With PET-OMat-S (machine-learned potential), we obtain for Ti₄AlGeC₂ (space group P6̄m2) (remark: without LO-TO splitting) a highest phonon wavenumber at q = 0 (without LO–TO splitting) of 639 1/cm.
Calculations on VCr2MgB4 (space group Pmmm) with SevenNet-l3i5 (machine-learned potential) (remark: without LO-TO splitting) yield a highest phonon wavenumber at q = 0 (without LO–TO splitting) of 912 1/cm.
Calculations on Y₃HfZn₂Al₆ (space group R3m) with PET-OMat-S (machine-learned potential) (remark: without LO-TO splitting) yield a highest phonon wavenumber at q = 0 (without LO–TO splitting) of 392 1/cm.
Calculations on CdMgSeTe (space group Pmn2₁) with PET-OMat-S (machine-learned potential) (remark: without LO-TO splitting) yield a highest phonon wavenumber at q = 0 (without LO–TO splitting) of 279 1/cm.
Calculations on HfNF (space group R-3m) with SevenNet-0 (machine-learned potential) (remark: without LO-TO splitting) yield a highest phonon wavenumber at q = 0 (without LO–TO splitting) of 568 1/cm.
With optB88-vdW, we obtain for La₂SiBr₂ (space group R3̄m) (remark: without LO-TO splitting) a highest phonon wavenumber at q = 0 (without LO–TO splitting) of 280 1/cm.
With MACE-MPA-0 (machine-learned potential), we obtain for Ag₂B (space group P6₃/mmc) (remark: without LO-TO splitting) a highest phonon wavenumber at q = 0 (without LO–TO splitting) of 381 1/cm.
Calculations on Ba5Sb2OTe (space group P4/mmm) with MACE-MPA-0 (machine-learned potential) (remark: without LO-TO splitting) yield a highest phonon wavenumber at q = 0 (without LO–TO splitting) of 187 1/cm.
Calculations on hexagonal magnesium diboride with DFT-r2SCAN (remark: without LO-TO splitting) yield a highest phonon wavenumber at q = 0 (without LO–TO splitting) of 708 1/cm.
Calculations on GdPt3Ge (space group P4mm) with DFT-PBEsol (remark: without LO-TO splitting) yield a highest phonon wavenumber at q = 0 (without LO–TO splitting) of 301 1/cm.
With MACE-MPA-0 (machine-learned potential), we obtain for YNb₂Al₄ (space group I4/mmm) (remark: without LO-TO splitting) a highest phonon wavenumber at q = 0 (without LO–TO splitting) of 304 1/cm.
Calculations on Au₄Ag (space group I4/m) with EAM (force field) (remark: without LO-TO splitting) yield a highest phonon wavenumber at q = 0 (without LO–TO splitting) of 142 1/cm.
Calculations on ordered InP₀.₅As₀.₅ (space group P4̄m2) with DFT-r2SCAN (remark: without LO-TO splitting) yield a highest phonon wavenumber at q = 0 (without LO–TO splitting) of 297 1/cm.
Calculations on Ni₄VSi₃ (space group Cmm2) with DFT-PBEsol (remark: without LO-TO splitting) yield a highest phonon wavenumber at q = 0 (without LO–TO splitting) of 412 1/cm.
Calculations on Hg₃Al₂Se₆ (space group R3) with MACE-MPA-0 (machine-learned potential) (remark: without LO-TO splitting) yield a highest phonon wavenumber at q = 0 (without LO–TO splitting) of 339 1/cm.
Calculations on AgLiCdSiSe4 (space group I-4) with PET-OMat-S (machine-learned potential) (remark: without LO-TO splitting) yield a highest phonon wavenumber at q = 0 (without LO–TO splitting) of 403 1/cm.
With MACE-MPA-0 (machine-learned potential), we obtain for BaCa₂Al (space group Cmcm) (remark: doubtful: it relaxed to a cell whose proportions differ from the given one's by over 8%; without LO-TO splitting) a highest phonon wavenumber at q = 0 (without LO–TO splitting) of 177 1/cm.
With MACE-MPA-0 (machine-learned potential), we obtain for Pb₂CPNIBr (space group Pm) (remark: without LO-TO splitting) a highest phonon wavenumber at q = 0 (without LO–TO splitting) of 2012 1/cm.
Calculations on LiAuSe (space group Cmcm) with BEEF-vdW (remark: doubtful: it relaxed to a cell whose proportions differ from the given one's by over 8%; without LO-TO splitting) yield a highest phonon wavenumber at q = 0 (without LO–TO splitting) of 397 1/cm.
Calculations on Ag2Te3 (space group Fdd2) with DFT-r2SCAN (remark: without LO-TO splitting) yield a highest phonon wavenumber at q = 0 (without LO–TO splitting) of 166 1/cm.
Calculations on Pb4H6Cl10Si4 (space group P-1) (at 1.5 GPa) with r2SCAN+D3(BJ) (remark: without LO-TO splitting) yield a highest phonon wavenumber at q = 0 (without LO–TO splitting) of 1845 1/cm.
Calculations on HfSeCl₂ (space group R3m) with DFT-PBEsol (remark: without LO-TO splitting) yield a highest phonon wavenumber at q = 0 (without LO–TO splitting) of 347 1/cm.
Calculations on UWN4 (space group P4/mmm) with HSE12 (remark: without LO-TO splitting) yield a highest phonon wavenumber at q = 0 (without LO–TO splitting) of 804 1/cm.
With PET-OMat-S (machine-learned potential), we obtain for Sn₃Ge₅Se₂Te₆ (space group Cm) (remark: without LO-TO splitting) a highest phonon wavenumber at q = 0 (without LO–TO splitting) of 176 1/cm.